According to DFT-r2SCAN, cubic Ta3Ni (space group Pm-3n, no. 223) (remark: doubtful: the average over energy may be far from the value at the Fermi level itself, and can even change the other way) has a density of states within about 0.4 eV of the Fermi level of 0.971 states/eV per atom.
According to N12, LaLuScCu3 (space group I4/mmm) has a density of states within about 0.4 eV of the Fermi level of 0.864 states/eV per atom.
At the DFT-r2SCAN level, monoclinic Sc3HfZr2Ni6 (space group C2/m, no. 12) (-1% biaxial strain in the (001) plane) shows a density of states within about 0.4 eV of the Fermi level of 0.783 states/eV per atom, an energy relative to the unstrained cell of 1.596 meV/atom and a mean in-plane stress, positive in tension of -1.580 GPa.
At the TPSS level, cubic Pt4Si3Ge5 (space group P-43m, no. 215) shows a density of states within about 0.4 eV of the Fermi level of 0.376 states/eV per atom.
According to DFT-HSE06, monoclinic ScZrP2 (space group C2/m, no. 12) has a density of states within about 0.4 eV of the Fermi level of 0.309 states/eV per atom.
According to DFT-HSE06, orthorhombic BaCaMo4O8 (space group Amm2, no. 38) (+3.6% uniaxial strain along [001], other dimensions held) has a density of states within about 0.4 eV of the Fermi level of 0.190 states/eV per atom, an energy relative to the unstrained cell of 16.86 meV/atom and a uniaxial stress, positive in tension of 12.57 GPa.
At the DFT-r2SCAN level, trigonal Al5InAs6 (space group P-31m, no. 162) shows a density of states within about 0.4 eV of the Fermi level of 0.278 states/eV per atom, a highest zone-centre vibration of the computed cell of 359.8 cm⁻¹ and an energy of mixing from AlAs and InAs in the P63/mmc structure of 36.34 meV/atom.
At the SCAN+rVV10 level, orthorhombic BaCo2Sb2 (space group Fmmm, no. 69) shows a density of states within about 0.4 eV of the Fermi level of 0.652 states/eV per atom, a spin polarisation near the Fermi level of -10.41 % and a largest spin moment on one atom of 1.017 μB.